DFT results

| Compound | System | Theory | Remark | Result |
|---|---|---|---|---|
| bare m-HfO2(-111) surface | N atom (bonded to 2 C and Si) of intact adsorbed SiH(NMe2)3, adsorbate coverage of 0.76 per nm² | r2SCAN ΔSCF on r2SCAN+rVV10 geometries | not checked against measurements | core-level N 1s binding-energy shift (relative to N bonded to 2 C and Si in gaseous SiH(NMe2)3) -0.36 eV; initial-state part of the N 1s shift (relative to N bonded to 2 C and Si in gaseous SiH(NMe2)3) 0.75 eV; final-state (screening) part of the N 1s shift (relative to N bonded to 2 C and Si in gaseous SiH(NMe2)3) -1.11 eV |
| hydroxylated wurtzite ZnO(10-10), with 3.0 terminal OH, 3.0 bridging OH and 3.0 H2O per nm² | N atom (in C6H18HfN3; bonded to 2 C and Hf; one of 3 alike) of the adsorbed product of the step O-H* + Hf(NMe2)4 → O-Hf(NMe2)3* + HNMe2, coverage 0.75 per nm² | HSE06 ΔSCF on r2SCAN+rVV10 geometries | not checked against measurements; the product may have lower forms | core-level N 1s binding-energy shift (relative to N bonded to 2 C and Hf in gaseous Hf(NMe2)4) -0.98 eV |